* Fe3Co2Pt in Cmmm: r2SCAN net magnetic moment 2.20 μB per atom
* CoPd3 in P63/mmc, on the lattice of CoNi3: PBEsol net magnetic moment 0.69 μB per atom [experiment: unstrained CoPd3 (phase not stated): saturation moment per atom = 0.84 μB]
* Ti2TaNbCo8 in P3m1: LDA net magnetic moment 0.19 μB per atom
* CuCo7 in P4/mmm: WC net magnetic moment 1.42 μB per atom
* fcc cobalt: PBEsol net magnetic moment 1.64 μB per atom [experiment: saturation moment per atom = 1.7 μB (close-packed cubic)]
* TiBrCl in F-43m: PBE net magnetic moment 0.67 μB per atom
* barium iron tantalate in P4/mmm, -2.4% uniaxial strain along [100]: PBE (remark: not the ground state) net magnetic moment 0.41 μB per atom
* Mn2FeCo in Pmmm, +0.5% biaxial strain in the (001) plane: PBE net magnetic moment 1.64 μB per atom